{"formula": "InGaZnO4 (amorphous, low density, 5.53 g/cm³)", "case": "O atom (bonded to 2 In and 1 Ga at 1.83 to 2.16 Å), melt-quench model no. 3, without defects", "xc": "LAK on r2SCAN geometries", "remark": "such values missed their lab check; a learned potential made the glass", "quadrupole coupling C_Q of ¹⁷O [MHz]": 5.27}